Within vdW-DF-C09, InAu4Pd (C2/m, #12) is found to have a density of states within about 0.4 eV of the Fermi level of 0.316 states/eV per atom.

Within SevenNet-0 (machine-learned potential), a neutral molybdenum-site vacancy (site 2 of 2) in Mo4W3 (I4/mmm, #139) (in the molybdenum-rich limit, using a cell of 35 atoms) is found to have a formation energy of 2.25 eV.

Within PBEsol+DMFT, Cr2GaC MAX phase (P63/mmc) is found to have a largest lasting moment of a d shell in the paramagnet of 0.370 μB and a largest instantaneous moment of a d shell of 1.948 μB.

Within DFT-PBEsol, a substitutional iron impurity at the nickel site in NiPt7 (Fm-3m, #225) (substituted fraction x = 1/4) (remark: doubtful) is found to have a substitution energy of -0.70 eV.